Computed values

Formula	Functional	Nearest-neighbor Cu-Cu distance (shortest) [Å]
Σ43 (761)[-111] symmetric tilt grain boundary in fcc Cu	r2SCAN meta-GGA	2.26